Within transition-state theory on optB88-vdW//r2SCAN+rVV10 (no better than guessing on published processes), the initial uptake of HfCl4 after the inhibitor bis(dimethylamino)dimethylsilane (100 Pa; a full layer wherever it stays) on bare Cu(111) vs. a-Al2O3 (7.2 OH/nm²) (P_prec = 10 Pa) (remark: r2SCAN+rVV10 missed its lab check on sticking probabilities; first steps on ideal surfaces, not a film's selectivity; one patch of a glass that a learned potential made; the limits are for a further step that takes 1 s or no time; the slab has a lower form; this approach missed its lab check on selectivity) is found to have a lower limit of log10 of the uptake rate on Cu(111) over that on Al2O3 (150 °C) of -6.5 and a upper limit of log10 of the uptake rate on Cu(111) over that on Al2O3 (150 °C) of 1.6.